Crystal, Symmetry, System, Method, Result
Zr4Ge3Si5, Amm2, (100) surface, r²SCAN, surface energy σ 1.34 J/m^2
Ag3CrF6, P2_1/c, -, r²SCAN, modulus of rigidity (G) 9 GPa; E-modulus 25 GPa
SrCu9Al4, R-3m, -, r²SCAN, net magnetic moment μ 0.00 μB per atom
W5Ni2Rh3Ir6, Pm, -, r²SCAN, formation enthalpy -0.28 eV per atom
Cd2Zn2Ta2O9, P-3c1, -, r²SCAN, modulus of rigidity (G) 49 GPa; E-modulus 133 GPa
MAX-phase V2GaN, -, -, r²SCAN, calculated electronic band gap 0.00 eV
ordered InSb0.25As0.25P0.5, Pc, -, r2SCAN+rVV10, volumetric mass density 5.29 g/cc; formation energy ΔE_cp relative to the most competing phases 22 meV per atom; crystal binding energy relative to isolated atoms 3.24 eV per atom
Cr2MoO6, P-42_1m, -, r2SCAN+U, formation enthalpy -2.13 eV per atom
CaPd3N, Pm-3m, -, r²SCAN, net magnetic moment μ 0.00 μB per atom
Ge2Si, Imma, -, r²SCAN, mean atomic volume 21.8 Å3/atom
Hf2CO, Fd-3m, (100) surface, r²SCAN, workfunction 2.13 eV
Ti6Ga2O, Fm-3m, -, HSE06 with spin-orbit coupling, "E_g,dir − E_g (HSE06+SOC) 0.06 eV; HSE06 band gap reduction due to spin-orbit coupling 0.00 eV"